Calculated properties

Crystal  Case  Functional  Remark  Partitioning energy (bulk ScSi minus bulk Si) [eV]
P-doped ScSi(010)/Si(001) interface (P on Si site)  at a coverage of 1.69 × 10¹⁴ atoms cm⁻²  HSE06 hybrid DFT  a lone dopant may differ; an idealized interface; the same calculation in r2SCAN failed its lab check  -1.25
Bi in place of Si at the interface of ScSi(010) on Si(001)  1.69×10¹⁴ per cm²  r2SCAN meta-GGA  a lone dopant may differ; an idealized interface; this method failed its lab check  -0.39